Calculated properties

When Si replacing C near the SiO₂/4H-SiC interfaces on both polar faces (model 3) (3.0 Å into 4H-SiC from interface 2 (C face, (0001̄), 4H-SiC/SiO₂), site bonded to 4 Si) is calculated with HSE06 (remark: one site in one model; one charge is only metastable; this method missed its lab check; includes rebonding), the vertical level above valence band of 4H-SiC (charge -1 to 0) is 1.24 eV, the relaxation energy after the vertical transition (charge -1 to 0) is 2.03 eV and the mass-weighted displacement ΔQ between the charge states (0/-1) is 12.5 amu^½ Å.